First-principles data

We ran DFT-r2SCAN on PtLaSi3 (space group I4mm) (in the LaPtGe3 lattice) and found that its mean NN distance is 2.654 Å and its average first-shell bond length around the Si site is 2.594 Å. We ran DFT-r2SCAN on 3C-SiC ([110]–[001] shear strain: +0.75%) and found that its mean NN distance is 1.882 Å, its shortest bond length from C to its first coordination sphere is 1.882 Å and its longest C–neighbour distance in the first coordination sphere is 1.891 Å. When ordered Mg0.5Hg0.5O (space group Pmmn) is calculated with DFT-r2SCAN (remark: doubtful: two programs disagree under PBEsol), the mean NN distance is 2.105 Å, the lattice constant b is 4.174 Å, the lattice parameter c is 7.406 Å and the Hg-site bond length averaged over the 6 nearest neighbours is 2.566 Å. When CaSrPI (space group R3m) (in the SrCaAsI lattice) is calculated with DFT-r2SCAN, the mean NN distance is 3.094 Å and the P-site bond length averaged over the 6 nearest neighbours is 2.980 Å. We ran DFT-r2SCAN on AlGa2InAs4 (space group Cm) (in the InGa2AlP4 lattice) and found that its mean NN distance is 2.384 Å and its As-site bond length averaged over the 4 nearest neighbours is 2.414 Å. We ran DFT-r2SCAN on ordered PbGe0.5Si0.5 (space group P3m1) (in the Sn2GeSi lattice) and found that its mean NN distance is 2.565 Å and its Pb-site bond length averaged over the 4 nearest neighbours is 2.738 Å. When Al2Ag2La (space group I4/mmm) (in the LaAg2Sn2 lattice) is calculated with DFT-r2SCAN, the mean NN distance is 2.911 Å and the Al-site bond length averaged over the 5 nearest neighbours is 2.772 Å. We ran DFT-r2SCAN on KPt2Se3 (space group R-3m) (on the lattice of RbPt2Se3) and found that its mean NN distance is 2.629 Å and its K-site bond length averaged over the 6 nearest neighbours is 3.525 Å. We ran DFT-r2SCAN on Zn3S2Te (space group I-4m2) (uniaxial strain ∥ [001]: -1.5%, transverse dimensions constant) and found that its mean NN distance is 2.394 Å, its shortest bond length from Te to its first coordination sphere is 2.577 Å and its longest Te–neighbour distance in the first coordination sphere is 2.577 Å. When PtMn (space group P4/mmm) (+2.25% biaxial strain in the (110) plane, other dimensions held) is calculated with DFT-r2SCAN, the mean NN distance is 2.745 Å, the shortest bond length from Pt to its first coordination sphere is 2.745 Å and the longest Pt–neighbour distance in the first coordination sphere is 2.872 Å. We ran DFT-r2SCAN on AlZnSbS (space group R3m) (in the ZnAlAsS lattice) and found that its mean NN distance is 2.321 Å and its Sb-site bond length averaged over the 4 nearest neighbours is 2.486 Å. We ran DFT-HSE06 on HgCd3S3Se (space group R3m) (on the lattice of HgZn3S3Se) and found that its mean NN distance is 2.419 Å and its Cd-site bond length averaged over the 4 nearest neighbours is 2.429 Å. When AlB5P5As (space group Pm) (uniaxial strain ∥ [010]: +2%, transverse dimensions constant) is calculated with DFT-r2SCAN, the mean NN distance is 2.024 Å, the shortest bond length from P to its first coordination sphere is 1.969 Å and the longest P–neighbour distance in the first coordination sphere is 2.270 Å. When bismuthinite (Bi2S3) (+1.5% biaxial strain in (100), no Poisson relaxation) is calculated with r²SCAN+D3(BJ), the mean NN distance is 2.645 Å, the shortest bond length from S to its first coordination sphere is 2.592 Å and the longest S–neighbour distance in the first coordination sphere is 3.046 Å. When W3Se4Te2 (space group P-3m1) (in the Zr3Se4Te2 lattice) is calculated with r²SCAN+rVV10, the mean NN distance is 2.659 Å and the W-site bond length averaged over the 6 nearest neighbours is 2.681 Å. We ran DFT-r2SCAN on InAsO4 (space group Cmcm) (on the lattice of InVO4) and found that its mean NN distance is 1.760 Å and its As-site bond length averaged over the 4 nearest neighbours is 1.700 Å.